DFT results

Formula; Space group; Theory; Enthalpy of mixing ΔH_mix from the Fm-3m end members Rb2TiBr6 and Rb2TiCl6 [meV/atom]
TiRb2Br2Cl4; I4/mmm, no. 139; MS1; 1.982